Within HSE06, Nb on Cu's site in Cu2O in Pn-3m (remark: this charge state isn't settled) is found to have a nearest-neighbor Nb-O distance (charge state +2) of 1.95 Å, an off-center displacement of Nb (charge state +2) of 0.02 Å, a nearest-neighbor Nb-O distance (charge state +1) of 1.96 Å, an off-center displacement of Nb (charge state +1) of 0.02 Å, a nearest-neighbor Nb-O distance (charge state 0) of 1.75 Å and an off-center displacement of Nb (charge state 0) of 0.24 Å.